Calculated properties

Formula, Symmetry, System, Theory, Remark, Rigid ΔW_sep per Pd atom (doped minus pure crystal) [eV], Rigid-block cohesive strength estimated at the separation of maximum traction in r2SCAN [GPa], "Relative change in maximum cleavage stress with respect to the pristine crystal, estimated at the separation where the r²SCAN traction peaks [%]"
rhodium, Fm-3m, "cleavage fracture on a (111) plane decorated with Pd_Rh substitutional defects, 1 Pd per 4 primitive in-plane unit cells (planar density 4.0 × 10¹⁴ cm⁻²), electrically neutral cell, fracture plane between layers initially 2.19 Å apart", r²SCAN+rVV10 on r²SCAN geometries, not checked against measurements; r2SCAN probably overstates the clean faces' magnetism, -0.47, 34.9, -5.9